Simulation summary

orthorhombic In$_{2}$MgSr$_{3}$ (space group No. 65) was studied in r2SCAN, where its ε$_{1}$ at 633 nm equals -6.8 and its imaginary relative permittivity (2nk) at 633 nm equals 15.
monoclinic Sn$_{4}$Cu$_{2}$La$_{3}$ (space group No. 12) was studied in r2SCAN, where its ε$_{1}$ at 633 nm equals 3.2 and its imaginary relative permittivity (2nk) at 633 nm equals 21.
Within r2SCAN, Hf2FeAl3 (space group R-3m) is found to have an ε$_{1}$ at 633 nm of 0.78 and an imaginary relative permittivity (2nk) at 633 nm of 17.
Within r2SCAN, cubic WV (space group No. 221) is found to have an ε$_{1}$ at 633 nm of 2.5 and an imaginary relative permittivity (2nk) at 633 nm of 25.
Within r2SCAN, monoclinic Rh$_{5}$RuB$_{4}$ (space group No. 12) is found to have an ε$_{1}$ at 633 nm of -5.4 and an imaginary relative permittivity (2nk) at 633 nm of 18.
tetragonal Zn$_{2}$RuSc$_{2}$ (space group No. 139) was studied in r2SCAN, where its ε$_{1}$ at 633 nm equals 0.77 and its imaginary relative permittivity (2nk) at 633 nm equals 29.
Y3As2P (space group P-3m1) was studied in r2SCAN, where its ε$_{1}$ at 633 nm equals 8.1 and its imaginary relative permittivity (2nk) at 633 nm equals 10.
tetragonal InAuCa$_{2}$ (space group No. 123) was studied in r2SCAN, where its ε$_{1}$ at 633 nm equals -7.3 and its imaginary relative permittivity (2nk) at 633 nm equals 6.2.
Within r2SCAN, monoclinic Zn$_{2}$Sr$_{3}$Ge$_{2}$ (space group No. 12) is found to have an ε$_{1}$ at 633 nm of 3.3 and an imaginary relative permittivity (2nk) at 633 nm of 16.
Ni2P (space group Fm-3m) was studied in r2SCAN, where its ε$_{1}$ at 633 nm equals -3.4 and its imaginary relative permittivity (2nk) at 633 nm equals 8.4.
Y4N3S (space group R-3m) was studied in r2SCAN, where its ε$_{1}$ at 633 nm equals 1.3 and its imaginary relative permittivity (2nk) at 633 nm equals 0.42.
trigonal CrTiGeC (space group No. 164) was studied in r2SCAN, where its ε$_{1}$ at 633 nm equals 5.0 and its imaginary relative permittivity (2nk) at 633 nm equals 21.
Within r²SCAN+U+rVV10, rhombohedral VFr$_{2}$I$_{6}$ (space group No. 166) is found to have an ε$_{1}$ at 633 nm of 3.7 and an imaginary relative permittivity (2nk) at 633 nm of 0.65.
Within r²SCAN+rVV10, rhombohedral Mo$_{6}$LaTe$_{8}$ (space group No. 148) is found to have an ε$_{1}$ at 633 nm of 17 and an imaginary relative permittivity (2nk) at 633 nm of 12.
tetragonal Ta$_{4}$BaO$_{6}$ (space group No. 123) was studied in r2SCAN, where its ε$_{1}$ at 633 nm equals 7.3 and its imaginary relative permittivity (2nk) at 633 nm equals 9.3.
Within r2SCAN, orthorhombic Rh$_{5}$Ca$_{2}$Ge$_{4}$ (space group No. 69) is found to have an ε$_{1}$ at 633 nm of -2.3 and an imaginary relative permittivity (2nk) at 633 nm of 13.
tetragonal Zn$_{4}$AgRh$_{3}$ (space group No. 123) was studied in r2SCAN, where its ε$_{1}$ at 633 nm equals -3.3 and its imaginary relative permittivity (2nk) at 633 nm equals 18.
hexagonal Rh3ErB2 (space group P6/mmm, #191) was studied in r2SCAN, where its ε$_{1}$ at 633 nm equals -1.9 and its imaginary relative permittivity (2nk) at 633 nm equals 16.
Within r2SCAN, CaB2C2 (space group P4/mbm) is found to have an ε$_{1}$ at 633 nm of 2.5 and an imaginary relative permittivity (2nk) at 633 nm of 6.2.
rhombohedral AgIr$_{2}$Sc$_{4}$ (space group No. 166) was studied in r2SCAN, where its ε$_{1}$ at 633 nm equals 0.78 and its imaginary relative permittivity (2nk) at 633 nm equals 17.
tetragonal Rh$_{3}$Mg (space group No. 139) was studied in r2SCAN, where its ε$_{1}$ at 633 nm equals -14 and its imaginary relative permittivity (2nk) at 633 nm equals 34.
cubic InAuPtZr (space group No. 216) was studied in r2SCAN, where its ε$_{1}$ at 633 nm equals -1.1 and its imaginary relative permittivity (2nk) at 633 nm equals 16.
Within r2SCAN, Ba2In2Sn3 (space group C2/m) is found to have an ε$_{1}$ at 633 nm of -1.9 and an imaginary relative permittivity (2nk) at 633 nm of 21.
Ti6Al2C (space group Fm-3m) was studied in r2SCAN, where its ε$_{1}$ at 633 nm equals 5.2 and its imaginary relative permittivity (2nk) at 633 nm equals 18.